DFT results

We ran DFT-PBE on ordered GaP0.5Sb0.5 in R3m (-2.4% biaxial strain in the (11-20) plane) and found that its strain normal to the (11-20) plane is 1.542 %.

We ran DFT (LDA) on Mg3S2Se in P-3m1 (+1% biaxial strain in the (11-20) plane) and found that its strain normal to the (11-20) plane is -0.551 %.